Calculated properties

DFT-LDA gives Ag₂HgGeTe₄ [I4̄] (remark: doubtful: it includes the strain energy of another functional's geometry) an enthalpy of formation of -0.03 eV atom⁻¹. HSE predicts that CuNbO3 [R-3] has an enthalpy of formation of -2.03 eV atom⁻¹. GGA-PBEsol gives intermetallic Ag₅Cu₂ [I4/mmm] an enthalpy of formation of 0.04 eV atom⁻¹. DFT-LDA predicts that RbCdSbBr₆ [P312] (remark: doubtful: it includes the strain energy of another functional's geometry) has an enthalpy of formation of -1.20 eV atom⁻¹. r²SCAN+SOC predicts that intermetallic Ti₄Ru [R3̄m] (remark: doubtful: it includes the strain energy of another functional's geometry) has an enthalpy of formation of -0.36 eV atom⁻¹. HSE predicts that Ba4Ag2N [P21/m] (remark: doubtful: it includes the strain energy of another functional's geometry) has an enthalpy of formation of -0.28 eV atom⁻¹. PET-MAD-S 1.6 (machine-learned potential) predicts that Fr₂RbNbTe₄ (francium rubidium niobium telluride) [I4̄2m] has an enthalpy of formation of -0.98 eV atom⁻¹. rev-vdW-DF2 gives Si2Sb2Te3S3 [P1] an enthalpy of formation of -0.28 eV atom⁻¹. MACE-MPA-0 (machine-learned potential) gives intermetallic MgZrAg [P4/nmm] an enthalpy of formation of -0.15 eV atom⁻¹. HSE gives intermetallic Ti₄WCo₃ [P4/mmm] (remark: doubtful: it includes the strain energy of another functional's geometry) an enthalpy of formation of -0.05 eV atom⁻¹. DFT-LDA predicts that Ag2Zn2TeO6 [C2/m] (remark: doubtful: it includes the strain energy of another functional's geometry) has an enthalpy of formation of -1.15 eV atom⁻¹. GGA-PBEsol predicts that Sn₂SiGe [P6₃mc] has an enthalpy of formation of 0.07 eV atom⁻¹. mBEEF gives MgZn2-type ScRe₂ (remark: doubtful: it includes the strain energy of another functional's geometry) an enthalpy of formation of -0.36 eV atom⁻¹. r²SCAN predicts that intermetallic PdAuIn₄ [P4/mmm] has an enthalpy of formation of -0.40 eV atom⁻¹. DFT-LDA predicts that TiSnPtSe₆ (titanium tin platinum selenide) [P312] (remark: doubtful: it includes the strain energy of another functional's geometry) has an enthalpy of formation of -0.53 eV atom⁻¹. r²SCAN predicts that intermetallic Ti₂NbAl₉ [Immm] has an enthalpy of formation of -0.45 eV atom⁻¹.